Computed values

1. slab model of the orthorhombic Pca21 HfO<sub>2</sub> (101) surface (free-standing, 8 cation layers), biaxially strained by +1.5%, positive and negative faces capped with OH⁻ and H⁺ respectively, 1 of each per 37 Å² cell, polar axis [001]: PBEsol on r2SCAN+rVV10 geometries (remark: not checked against measurements; sensitive to the arrangement of H) electron potential energy in vacuum outside the positive polar surface minus that outside the negative one 1.45 eV